Calculated properties

Within HSE06+D3(BJ), a nanosheet of Sn4GeSSe9 in Cm (layer count 1) (remark: doubtful: it includes the strain energy of another functional's geometry) is found to have a heat of formation of -0.27 eV/atom.

Within HSE06, Te substituting for S (site 4 of 7) in Mg2Zn6S7Se in P3m1 (1 in 21) is found to have a computed widest band gap in the vicinity of the Fermi level of 2.756 eV and a computed occupied-unoccupied gap of 2.756 eV.

Within BEEF-vdW, the (110) surface of Cs2TaF2Br4 in C2/m (18.3 Å film) is found to have a work function φ of 3.65 eV.

Within r²SCAN+SOC, La3Cu in P4/mmm is found to have an atomic volume of 30.6 Å^3/atom.

Magnesium at the silver position (Mg_{Ag}) (next to 12 Ag) in Ag3Cu4 in R-3m (x_Mg = 16.7%) was studied in r2SCAN, where its average DOS within approximately ±0.4 eV of the Fermi level equals 0.278 states/eV per atom.

Within r2SCAN, a neutral Cu vacancy (site 3 of 3) in PtCu5Zn6 in Immm (36-atom cell) (remark: doubtful: it relaxed to a cell whose proportions differ from the given one's by over 8%) is found to have an average DOS within approximately ±0.4 eV of the Fermi level of 0.267 states/eV per atom.

A neutral zinc antisite on the zirconium site (Zn_{Zr}) in Hf3Zr3ZnBi2 in P31m (supercell size: 27 atoms) was studied in r²SCAN+SOC, where its average DOS within approximately ±0.4 eV of the Fermi level equals 0.600 states/eV per atom.

Within vdW-DF-cx, GaAl4As2Sb3 in I-4m2 is found to have a computed widest band gap in the vicinity of the Fermi level of 1.065 eV and a computed occupied-unoccupied gap of 1.065 eV.

Within HSE06, a Cd2SnSiAs4(100) slab in I-4 (14.9 Å thick film) is found to have an avg. NN distance r_NN of 2.478 Å, a film thickness t from the outermost nuclear positions of 15.02 Å and a shortest interatomic distance of 2.342 Å.

a Ti2Co3Al(100) slab in Cmmm (4.1 Å thick film) was studied in r2SCAN (remark: doubtful), where its work function φ equals 4.47 eV.

Pt4Cu in I4/m was studied in optB86b-vdW, where its atomic volume equals 14.7 Å^3/atom.

Within HSE06, a neutral Au vacancy in Au4Ag4Sn in I4/mmm (27-atom cell) is found to have an average DOS within approximately ±0.4 eV of the Fermi level of 0.236 states/eV per atom.